First-principles data

formula  symmetry  system  method  remark  result
amorphous Al2O3 with 7.2 F per nm²  -  surface O atom (bonded to Al, and to B of the adsorbate; 0.3 Å above the adsorbate-free surface's top heavy atom) beside reacted BCl3 (split into BCl2 (on O) and Cl (on Al)), coverage 0.90 per nm²  r2SCAN on r2SCAN+rVV10 geometries  one small patch, and a learned potential made the glass; the surface is metastable, as it has a lower form; other products may be lower  net Bader charge of the oxygen atom in the ground state -1.60 e; Bader charge on O in the core-hole state, including the charge of the hole -0.90 e
α-quartz SiO2  P3221  Ge on Si's site next to interstitial K, charge +1, atom: O with 1 Si at 1.63 Å, 1 Ge at 1.75 Å and 1 K at 2.86 Å, 1.8 Å from the defect  r²SCAN  -  net Bader charge on O in the ground state -1.46 e; change in O Bader charge relative to the perfect crystal 0.17 e